Simulation summary

Task: estimate the DFT (r2SCAN) result for Cr2TeSeI in Pnma (remark: the magnetic order is undecided).
Answer: largest atom-resolved magnetic moment 3.52 μ_B, magnetization 0.54 T and lowest energy among non-FM spin configurations, referenced to FM 0.5 meV per magnetic atom

Q: What does PET-MAD, by classical dynamics at 300 K give for SrGe2 in I41/amd (temperature: 800)?
A: The linear expansion coefficient α at 300 K from uMLIP molecular dynamics is 18.4 ppm/°C.

Q: What does DFT (r2SCAN) give for FeGeP2 in Pna21?
A: The formation energy is -0.06 eV per atom.

Task: estimate the DFT (r2SCAN) result for CeAsS in P4/nmm.
Answer: crystal density 6.08 g/cm³, energy relative to the most stable decomposition products 8 meV per atom, cohesive energy (E_coh) 5.09 eV per atom and DOS at the Fermi level 0.65 per eV per atom

Q: What does r2SCAN+U give for Rb4LiFe2O8 in Pmn21 (remark: the magnetic order is undecided)?
A: The net magnetic moment μ is 0.33 μB per atom.

Q: What does PBEsol+DMFT at 600 K, paramagnetic give for CdI2-type TiCl2 (double counting: following, kelvin: 600)?
A: The energy gap from paramagnetic DMFT is 0.8 eV, the largest long-lived local moment along one axis in paramagnetic DMFT is 1.9 μ_B and the maximum DMFT instantaneous local moment √⟨m_z²⟩ is 2.07 μ_B.

Task: estimate the DFT (PBEsol) result for LuPtSn in P-62m.
Answer: net magnetic moment μ 0.00 μB per atom

Q: What does DFT (r2SCAN) give for MnOs(CN)2 in R-3m?
A: The net magnetic moment μ is 0.00 μB per atom.

Q: What does DFT (PBE) give for RbY2H7 in Cmmm?
A: The calculated E_gap is 2.35 eV.

Q: What does hybrid DFT (HSE06) give for Li6Si2O7 in P-421m?
A: The calculated E_gap is 6.72 eV.

Q: What does DFT (r2SCAN) give for Ta3VC4 in Pm-3m?
A: The calculated E_gap is 0.00 eV.

Task: estimate the hybrid DFT (HSE06) result for PbLuCuTe3 in Cmcm.
Answer: calculated E_gap 0.95 eV